Simulation summary

the surface step BH₃* + F* → BH₂* + HF* on the (110) face of molybdenum was studied in RPBE//rev-vdW-DF2, where its activation energy relative to the separately adsorbed reactants equals 1.61 eV.
the reaction Ru(chd)(CO)3* + O* → Ru(cyclo[CH2CHCHCHCHCH])(CO)3* + OH* on Ru(10-11) (chd: 1,3-cyclohexadiene) was studied in r2SCAN+rVV10//rev-vdW-DF2 (remark: the same calculation in rev-vdW-DF2 missed its lab check; a lower path, on which other bonds change too, may exist), where its activation energy relative to the separately adsorbed reactants equals 1.58 eV.